| Formula | Symmetry | Case | Functional | Remark | Result |
|---|---|---|---|---|---|
| β-Ga2O3 | C2/m | Ca on Ga's site next to a vacancy of O, on the Ga site with 6 O neighbours at a mean 2.00 Å and the O site with 3 Ga neighbours at a mean 1.87 Å, net spin 1 μB at charge 0 and 0 μB at charge -1, in a metastable form at charge 0 | DD-r2SCAN | one charge is never the lowest (negative U); such values missed their lab check | photon energy of vertical emission on electron capture at charge 0, if radiative 0.93 eV; vertical absorption energy for exciting an electron from the defect at charge -1 to the conduction band 3.95 eV |
| HfZrO₄ | Pc, #7 | point defect C_{O}, on the O site with 2 Hf + 2 Zr neighbours at a mean 2.19 Å, net spin 1 μB at charge +5 and 0 μB at charge +4 | DFT-r2SCAN | it has rearranged away from the named sites; one charge is never the lowest (negative U); an unsure charge correction; a lower structure may be missing; such energies were too low in their lab check | photon energy of vertical emission on electron capture at charge +5, if radiative 1.94 eV |
| monoclinic ZrO₂ | P2₁/c, #14 | point defect As_{Zr}, net spin 1 μB at charge 0 and 0 μB at charge -1 | HISS | one charge is never the lowest (negative U); such values missed their lab check | photon energy of vertical emission on electron capture at charge 0, if radiative 2.29 eV; vertical absorption energy for exciting an electron from the defect at charge -1 to the conduction band 4.96 eV |
| GaN | - | S_{N}–V_{N} pair, net spin 0 μB at charge +2 and 1 μB at charge +1 | DD-r2SCAN | the pair isn't bound at some charges; such values missed their lab check | photon energy of vertical emission on electron capture at charge +2, if radiative 0.36 eV; vertical absorption energy for exciting an electron from the defect at charge +1 to the conduction band 1.90 eV; vertical luminescence energy for valence-band hole capture, initial defect charge +1 1.79 eV; vertical absorption energy for exciting a valence band electron to the defect at charge +2 3.33 eV |
| GaAs | - | point defect F_{As}, net spin 1 μB at charge +1 and 0 μB at charge 0 | HISS | one charge is never the lowest (negative U); it has rearranged away from the named sites; such values missed their lab check | photon energy of vertical emission on electron capture at charge +1, if radiative 0.28 eV; vertical absorption energy for exciting a valence band electron to the defect at charge +1 1.44 eV |
| beta-Si3N4 | P63/m | Mg on Si's site next to Si on N's site, on the N site with 3 Si neighbours at a mean 1.73 Å, net spin 1 μB at charge 0 and 0 μB at charge -1, in a metastable form at charge 0 | DFT-r2SCAN | it has rearranged away from the named sites; such energies were too low in their lab check | photon energy of vertical emission on electron capture at charge 0, if radiative 1.00 eV; vertical absorption energy for exciting an electron from the defect at charge -1 to the conduction band 3.01 eV; vertical luminescence energy for valence-band hole capture, initial defect charge -1 1.97 eV; vertical absorption energy for exciting a valence band electron to the defect at charge 0 3.99 eV |
| InP | - | point defect Sb_{In}, net spin 0 μB at charge +2 and 1 μB at charge +1 | HISS | such values missed their lab check | photon energy of vertical emission on electron capture at charge +2, if radiative 0.32 eV; vertical absorption energy for exciting an electron from the defect at charge +1 to the conduction band 0.94 eV; vertical luminescence energy for valence-band hole capture, initial defect charge +1 0.79 eV; vertical absorption energy for exciting a valence band electron to the defect at charge +2 1.40 eV |
| monoclinic HfO₂ | - | V_{Hf}–V_{O} pair, on the O site with 3 Hf neighbours at a mean 2.08 Å, net spin 1 μB at charge -1 and 0 μB at charge -2 | DD-r2SCAN | one charge is never the lowest (negative U); such values missed their lab check | photon energy of vertical emission on electron capture at charge -1, if radiative 2.85 eV; vertical absorption energy for exciting an electron from the defect at charge -2 to the conduction band 6.03 eV |
| bixbyite In2O3 | Ia-3 | vacancy of In next to a vacancy of O, on the In site with 6 O neighbours at a mean 2.19 Å, net spin 1 μB at charge 0 and 0 μB at charge -1 | HISS | one charge is never the lowest (negative U); the host also self-traps holes; such values missed their lab check | vertical luminescence energy for valence-band hole capture, initial defect charge -1 0.66 eV; vertical absorption energy for exciting a valence band electron to the defect at charge 0 3.28 eV |
| wurtzite AlN | P63mc | W on Al's site, net spin 3 μB at charge 0 and 4 μB at charge -1 | HISS | the spin is unsure; such values missed their lab check | photon energy of vertical emission on electron capture at charge 0, if radiative 0.82 eV; vertical absorption energy for exciting an electron from the defect at charge -1 to the conduction band 2.51 eV; vertical luminescence energy for valence-band hole capture, initial defect charge -1 4.11 eV; vertical absorption energy for exciting a valence band electron to the defect at charge 0 5.80 eV |
| CaF₂ | Fm3̄m, #225 | point defect V_{Ca}, net spin 1 μB at charge -1 and 0 μB at charge -2 | DFT-r2SCAN | such energies were too low in their lab check | photon energy of vertical emission on electron capture at charge -1, if radiative 3.97 eV; vertical absorption energy for exciting a valence band electron to the defect at charge -1 4.06 eV |
| alpha-Al₂O₃ | R3̄c, #167 | point defect As_{O}, net spin 0 μB at charge +3 and 1 μB at charge +2, in a metastable form at charge +2 | DD-r2SCAN | it has rearranged away from the named sites; one charge is never the lowest (negative U); such values missed their lab check | photon energy of vertical emission on electron capture at charge +3, if radiative 2.70 eV; vertical absorption energy for exciting an electron from the defect at charge +2 to the conduction band 6.70 eV; vertical luminescence energy for valence-band hole capture, initial defect charge +2 3.45 eV; vertical absorption energy for exciting a valence band electron to the defect at charge +3 7.44 eV |
| ZnO | - | F_{O}–V_{Zn} pair, net spin 1 μB at charge 0 and 0 μB at charge -1 | DFT-r2SCAN | such energies were too low in their lab check | photon energy of vertical emission on electron capture at charge 0, if radiative 0.72 eV; vertical absorption energy for exciting an electron from the defect at charge -1 to the conduction band 1.25 eV; vertical absorption energy for exciting a valence band electron to the defect at charge 0 0.54 eV |
| antiferrodistortive SrTiO₃ | - | point defect Ir_{Ti}, net spin 3 μB at charge +2 and 2 μB at charge +1 | HISS | depends on the cell's size; may include a distortion of the host itself; such values missed their lab check | photon energy of vertical emission on electron capture at charge +2, if radiative 1.58 eV; vertical absorption energy for exciting an electron from the defect at charge +1 to the conduction band 3.51 eV; vertical luminescence energy for valence-band hole capture, initial defect charge +1 0.55 eV; vertical absorption energy for exciting a valence band electron to the defect at charge +2 2.48 eV |
| Si₂N₂O | Cmc2₁, #36 | point defect Co_{Si}, net spin 5 μB at charge 0 and 4 μB at charge -1 | DFT-r2SCAN | such energies were too low in their lab check | photon energy of vertical emission on electron capture at charge 0, if radiative 3.76 eV; vertical absorption energy for exciting an electron from the defect at charge -1 to the conduction band 5.00 eV; vertical luminescence energy for valence-band hole capture, initial defect charge -1 0.63 eV; vertical absorption energy for exciting a valence band electron to the defect at charge 0 1.87 eV |
| 4H-SiC | - | Mg_{Si}–P_{C} pair, on the quasi-cubic site of C and the quasi-cubic site of Si, net spin 3 μB at charge +2 and 2 μB at charge +1 | DFT-HSE06 | the spin is unsure; such energies were too low in their lab check | photon energy of vertical emission on electron capture at charge +2, if radiative 2.69 eV; vertical absorption energy for exciting a valence band electron to the defect at charge +2 0.45 eV |
| anatase (TiO₂) | - | point defect N_{O}, net spin 0 μB at charge +7 and 1 μB at charge +6 | DD-r2SCAN | it has rearranged away from the named sites; the same atoms are lower as another defect; one charge is never the lowest (negative U); an unsure charge correction; such values missed their lab check | photon energy of vertical emission on electron capture at charge +7, if radiative 0.29 eV; vertical absorption energy for exciting an electron from the defect at charge +6 to the conduction band 3.94 eV |
| hexagonal La2O3 | P-3m1 | Sr on La's site, net spin 1 μB at charge 0 and 0 μB at charge -1 | DD-r2SCAN | the same atoms are lower as another defect; such values missed their lab check | photon energy of vertical emission on electron capture at charge 0, if radiative 3.92 eV |
| rutile SnO₂ | - | point defect Ca_{Sn}, net spin 2 μB at charge +2 and 3 μB at charge +1, in a metastable form at charge +2 | HISS | may be a broken-symmetry spin state; the spin is unsure; such values missed their lab check | photon energy of vertical emission on electron capture at charge +2, if radiative 2.02 eV; vertical absorption energy for exciting a valence band electron to the defect at charge +2 2.03 eV |
| α-quartz SiO₂ | - | C_{O}–Liᵢ pair, net spin 1 μB at charge 0 and 0 μB at charge -1 | DFT-r2SCAN | such energies were too low in their lab check | photon energy of vertical emission on electron capture at charge 0, if radiative 1.89 eV; vertical absorption energy for exciting an electron from the defect at charge -1 to the conduction band 4.25 eV; vertical luminescence energy for valence-band hole capture, initial defect charge -1 2.36 eV; vertical absorption energy for exciting a valence band electron to the defect at charge 0 4.72 eV |
| GaP | - | point defect Sb_{Ga}, net spin 1 μB at charge +1 and 0 μB at charge 0 | DFT-HSE06 | such energies were too low in their lab check | photon energy of vertical emission on electron capture at charge +1, if radiative 0.62 eV; vertical absorption energy for exciting an electron from the defect at charge 0 to the conduction band 1.19 eV; vertical luminescence energy for valence-band hole capture, initial defect charge 0 1.07 eV; vertical absorption energy for exciting a valence band electron to the defect at charge +1 1.64 eV |
| cubic BN | - | point defect Ti_{B}, net spin 0 μB at charge +1 and 1 μB at charge 0 | DFT-r2SCAN | such energies were too low in their lab check | photon energy of vertical emission on electron capture at charge +1, if radiative 1.58 eV; vertical absorption energy for exciting an electron from the defect at charge 0 to the conduction band 2.57 eV; vertical luminescence energy for valence-band hole capture, initial defect charge 0 2.43 eV; vertical absorption energy for exciting a valence band electron to the defect at charge +1 3.42 eV |
| C | Fd-3m | Sc on C's site, net spin 0 μB at charge +1 and 1 μB at charge 0 | DFT-HSE06 | the spin is unsure; may be a broken-symmetry spin state; such energies were too low in their lab check | photon energy of vertical emission on electron capture at charge +1, if radiative 4.38 eV; vertical absorption energy for exciting an electron from the defect at charge 0 to the conduction band 4.63 eV; vertical luminescence energy for valence-band hole capture, initial defect charge 0 0.66 eV; vertical absorption energy for exciting a valence band electron to the defect at charge +1 0.91 eV |
| bixbyite Y₂O₃ | - | point defect Si_{Y}, on the Y site with 6 O neighbours at a mean 2.28 Å, net spin 1 μB at charge 0 and 0 μB at charge -1, in a metastable form at charge 0 | DD-r2SCAN | it has rearranged away from the named sites; one charge is never the lowest (negative U); such values missed their lab check | photon energy of vertical emission on electron capture at charge 0, if radiative 0.69 eV; vertical absorption energy for exciting an electron from the defect at charge -1 to the conduction band 3.73 eV |